First-principles data

When N in an interstitial position (N<sub>i</sub>) in cubic indium oxide (charge 0, spin 1/2, about C1 symmetry, nucleus: In with 6 O at 2.12 to 2.34 Å and 1 N at 2.13 Å, 2.13 Å from the atom with the most spin) is calculated with r²SCAN on HSE06 geometries (remark: the isotropic part lacks core polarization), the ¹¹⁵In isotropic hyperfine constant is -93.3 MHz and the anisotropic ¹¹⁵In hyperfine interaction constant b (A∥ = a + 2b) is -1.72 MHz.